- SiHOCH(CH2N(CH3)2)(CH3) adsorbate on the Ni(111) slab: r²SCAN+rVV10//rev-vdW-DF2 (remark: the same calculation in rev-vdW-DF2 missed its lab check) formation energy (against CH4(g), NH3(g), H2O(g), SiH4(g) and H2(g)) 1.98 eV
- Cr diffusion along the Σ9 (221)[1-10] STGB in fcc Au: RPBE (remark: the same calculation in r2SCAN missed its lab check) migration barrier of the pair of substitutional Cr and a vacancy on Au sites (along [1-10]) 0.60 eV, migration barrier of the pair of substitutional Cr and a vacancy on Au sites (along [11-4]) 0.67 eV
- AlCl3F* → AlCl3* + F* on the Al-terminated RuAl(100) surface: rev-vdW-DF2 (remark: this method missed its lab check) activation barrier from the adsorbed reactant 0.67 eV
- the gas-phase dissociation PHEt → PEt + H: B2GP-PLYP-D3(BJ)//ωB97X-D3(BJ) (remark: not checked against measurements) bond dissociation energy at 0 K 3.14 eV
- amorphous InGaZnO4 (cooled at 3 K/ps), Zn atom (bonded to 4 O; 3.89 Å from the defect) at an O vacancy (charge 0; the missing O was bonded to 2 In and 1 Zn; nearest metals Zn at 1.6 Å, In at 1.9 Å, In at 1.9 Å, Ga at 3.3 Å and Zn at 3.6 Å): LAK on r²SCAN geometries (remark: such values missed their lab check; a learned potential made the glass) quadrupole coupling C_Q of ⁶⁷Zn -21.0 MHz
- a-Al2O3 surface covered with fluorine at 7.2 atoms/nm², reaction MoOCl4 → MoOCl3* + Cl*, 1.11 nm² cell, gas at 10 Pa: transition-state theory on optB88-vdW//r²SCAN+rVV10 (remark: r2SCAN+rVV10 missed its lab check on sticking probabilities; includes a rearrangement of the surface; one patch of a glass that a learned potential made; the product can fall back, so it assumes a further step that takes 1 s; the slab has a lower form; with estimated vibrations) log10 of the net rate per site in s⁻¹, ignoring competing reactions (150 °C) -3.9, log10 of the net rate per site in s⁻¹, ignoring competing reactions (250 °C) -5.2, log10 of the net rate per site in s⁻¹, ignoring competing reactions (350 °C) -6.7, log10 of the net rate per site in s⁻¹, ignoring competing reactions (450 °C) -7.8
- monoclinic HfO2 [P21/c], interstitial Ti, net spin 1 μB at charge +3 and 0 μB at charge +2: r2SCAN (remark: the spin is unsure; such energies were too low in their lab check) vertical emission energy if radiative (electron capture at charge +3) 1.27 eV, vertical photoionization energy (electron release from charge +2) 2.98 eV
- Si(100)-(2×1) with H-Si-Si-H surface dimers (one H per dimer atom), reaction Si-H* + SiH3Me → Si-SiH2Me* + H2 (SiH3Me = methylsilane), 1.18 nm² cell: HSE06-D3(BJ)//r²SCAN+rVV10 (remark: not checked against measurements) reaction energy (from the separated reactants to the adsorbed products) -0.39 eV, reaction energy (from the separated reactants to the separated products) -0.32 eV, desorption energy of the gaseous product 0.07 eV